Mg2Sc2MnS6, slab model of the (110) surface, approximately 10 Å thick, indexed in the ordered unit cell, with Te on the outermost S sites by r²SCAN -> net magnetic moment 0.5 μB per atom
RbNiBr3 (P63/mmc) by r²SCAN+rVV10 (remark: not the ground state) -> net magnetic moment 0.4 μB per atom
TiCo2Al3(110) surface (P4/mmm, tetragonal), 4.0 Å slab by PBEsol+SOC -> net magnetic moment 0.3 μB per atom
FeOs2RuAl8 (Pm) by HSE06 -> net magnetic moment 0.2 μB per atom
CoCuAgAl2 (Cmcm) by PBEsol+SOC -> net magnetic moment 0.3 μB per atom
MnSnSe4 (C2/m), sheet, 2 layers by HSE06 -> net magnetic moment 0.5 μB per atom
LuScMn2Ru2Si4 (C222, orthorhombic) by PBEsol -> net magnetic moment 0.5 μB per atom
YTi2Ir2, slab model of the (100) surface, approximately 8 Å thick, indexed in the ordered unit cell, with Pt on the outermost Ir sites by r²SCAN -> net magnetic moment 0.3 μB per atom
SrMoF6(110) surface (I4/m, tetragonal), 4.3 Å slab by AM05 -> net magnetic moment 0.2 μB per atom
Fe2Co3Ni2 (C2/m) by r²SCAN -> net magnetic moment 1.8 μB per atom
Pt2NiAg, slab model of the (11-20) surface, thickness of about 8 Å, with substitution of the outermost Ag by Au by r²SCAN -> net magnetic moment 0.4 μB per atom
KNaGdTaO5(100) surface (P4/nmm, tetragonal), 8.5 Å slab by r²SCAN -> net magnetic moment 0.8 μB per atom